DFT results

With HSE06, we obtain for ordered MgSe<sub>0.5</sub>S<sub>0.5</sub> [I-42d, no. 122] a formation energy of -1.49 eV/atom.

Calculations on Pb<sub>2</sub>(HF<sub>2</sub>)(PF<sub>6</sub>)F<sub>2</sub> [P-1, no. 2] with r2SCAN+rVV10 yield a calculated band gap of 6.05 eV.

With r2SCAN, we obtain for CrTe<sub>2</sub> (chromium telluride) [R-3m, no. 166] a formation energy of -0.35 eV/atom.

With r2SCAN, we obtain for Mn7O12 [P-1] a volume of 10.6 Å³/atom.

Calculations on Zr6RuSn2 [P-6] with r2SCAN yield a formation energy of -0.43 eV/atom.

With r2SCAN, quasi-harmonic to first order, we obtain for CaLaAu2Ge2 [P-3m1] a mean linear thermal expansion at 300 K by r2SCAN of 11.6 10⁻⁶/K, a mean linear thermal expansion from 300 to 1000 K by r2SCAN of 11.7 10⁻⁶/K and a mean Grüneisen parameter at 300 K by r2SCAN of 1.26.

Calculations on Cr2O3 [P212121] with r2SCAN+U yield a density of 5.37 g/cm³ and an energy above competing phases of 168 meV/atom. Experiment gives Cr2O3 (eskolaite, R-3c) a density of 5.21 g/cm³ (298 K).

Calculations on Gd2MgSeS3 [R-3m] with HSE06 yield a calculated least direct gap of 2.30 eV.